Computed values

According to r2SCAN+rVV10, NaSrAlH2F4 (space group P3) has a modulus of rigidity (G) of 27 GPa and a Young's modulus E of 67 GPa.
According to DFT-r2SCAN, the (114) surface of ZrGa3 (space group I4/mmm) has a surface energy σ of 1.0 J/m2.